Calculated properties

(C3H5ON2)(NO3) [Cc] by r2SCAN+rVV10 → elastic stiffness constant C46 -1.4 GPa
Ca5Ni15B4 [P63/mmc] by r2SCAN → elastic stiffness constant C11 216 GPa, elastic stiffness constant C12 86.4 GPa, elastic stiffness constant C13 81.4 GPa, elastic stiffness constant C33 246 GPa, elastic stiffness constant C44 56.2 GPa
Sr8Bi5Te [I-4] by r2SCAN+rVV10 → elastic stiffness constant C11 69.6 GPa, elastic stiffness constant C12 16.0 GPa, elastic stiffness constant C13 15.6 GPa, elastic stiffness constant C33 67.1 GPa, elastic stiffness constant C44 14.2 GPa, elastic stiffness constant C66 15.9 GPa
VNi2Pd6 [C2/m] by r2SCAN → elastic stiffness constant C44 93.0 GPa, elastic stiffness constant C55 62.1 GPa, elastic stiffness constant C66 98.4 GPa, elastic stiffness constant C15 30.4 GPa, elastic stiffness constant C25 -4.3 GPa, elastic stiffness constant C35 -33.2 GPa
C8H8Cl2N4Zn [Ccce] by r2SCAN+rVV10 → elastic stiffness constant C44 8.5 GPa, elastic stiffness constant C55 21.2 GPa, elastic stiffness constant C66 8.5 GPa
NiPt2Zn4 [R-3m] by r2SCAN → elastic stiffness constant C11 208 GPa, elastic stiffness constant C12 141 GPa, elastic stiffness constant C13 116 GPa, elastic stiffness constant C33 186 GPa, elastic stiffness constant C44 15.8 GPa, elastic stiffness constant C14 -8.7 GPa
C2H6N8O3Pb [P2_1/c] by r2SCAN+rVV10 → elastic stiffness constant C11 34.2 GPa, elastic stiffness constant C12 19.0 GPa, elastic stiffness constant C13 28.2 GPa, elastic stiffness constant C22 49.3 GPa, elastic stiffness constant C23 46.5 GPa, elastic stiffness constant C33 69.6 GPa
CuAg7 [P4/mmm] by r2SCAN → elastic stiffness constant C11 158 GPa, elastic stiffness constant C12 71.5 GPa, elastic stiffness constant C13 98.1 GPa, elastic stiffness constant C33 125 GPa, elastic stiffness constant C44 46.5 GPa, elastic stiffness constant C66 19.1 GPa